Pb4CdS5 in Immm
functional: DFT (PBEsol)
calculated minimum direct band gap: 0.657 eV

La2ScZn in P4mm, (110) facet, 5.0 Å film
functional: DFT (r2SCAN)
surface energy per unit area: 0.85 J/m2

MgCd4Se2Te3 in Cm, (010) surface, 8.9 Å film
functional: TM
ionization potential (IP): 5.61 eV

Ru5Rh in Cm
functional: hybrid DFT (HSE06)
calculated Eg: 0.00 eV

ordered Cs0.2Rb0.8I in Immm
functional: DFT (r2SCAN)
mh* (harmonic average over directions): 1.260 m0

HfZrCTe in P-3m1, neutral hafnium on the zirconium site, 32-atom cell
functional: OFR2
electronic density of states near the Fermi level (within about 0.4 eV): 0.263 states/eV per atom

LaVO4 in I41/a
functional: DFT (r2SCAN)
enthalpy of formation: -3.27 eV per atom

Sc3AsS2 in P-3m1
functional: DFT-LDA
electronic density of states near the Fermi level (within about 0.4 eV): 0.457 states/eV per atom

Fe3PtNi2 in P4/mmm, (110) facet, 7.3 Å film
functional: DFT-LDA
remark: doubtful: it includes the strain energy of another functional's geometry
surface energy per unit area: 3.08 J/m2

InGa6AlP8 in P1, neutral Ga vacancy (site 2 of 6), 32-atom cell
functional: SCAN+rVV10
calculated width of the largest electronic gap close to EF: 0.326 eV
calculated energy gap between occupied and unoccupied states: 0.000 eV

ordered ScSe0.5S0.5 in P63/mmc, phosphorus at the selenium position, 1 in 8
functional: MS-B86bl
electronic density of states near the Fermi level (within about 0.4 eV): 0.370 states/eV per atom

Rh3Cu in P-6m2
functional: hybrid DFT (HSE06)
electronic density of states near the Fermi level (within about 0.4 eV): 1.042 states/eV per atom

Ca2Rh in I4/mcm
functional: DFT (r2SCAN)
volume per atom: 25.7 A^3/atom

Co3PdNi4 in R3m
functional: SevenNet-l3i5 (machine-learned potential)
Hill shear modulus: 83.64 GPa
polycrystalline Young's modulus (Hill): 223.7 GPa
C11: 378.4 GPa
C12: 186.6 GPa
C13: 138.2 GPa
C33: 381.4 GPa

PdAu14In in Amm2, neutral Au vacancy (site 1 of 7), 32-atom cell
functional: HSEsol
electronic density of states near the Fermi level (within about 0.4 eV): 0.226 states/eV per atom

SrAu2Zn2 in I4/mmm, (100) facet, 8.4 Å film
functional: PBEsol+D3(BJ)
remark: doubtful
electronic density of states near the Fermi level (within about 0.2 eV): 0.421 states/eV per atom